Calculated properties

Crystal	Case	Method	Remark	¹⁷O NMR quadrupolar coupling parameter C_Q [MHz]	EFG asymmetry parameter η
amorphous ternary oxide containing indium and gallium in a mole ratio of 3 to 1	O atom (of a hydroxyl; neighbours In at 2.14 Å (which has 6 O), In at 2.31 Å (6 O); H at 0.968 Å; 0.97 Å from the defect) at interstitial H (charge -1; as a hydroxyl; nearest metals In at 2.6 Å, Ga at 2.8 Å, Ga at 2.8 Å, In at 2.9 Å and Ga at 3.0 Å)	r2SCAN meta-GGA	such values missed their lab check; a learned potential made the glass; it may ionize in a larger cell; metals trap two of the electrons, and in HSE06 such forms are almost never as stable as charge +1	-7.34	0.32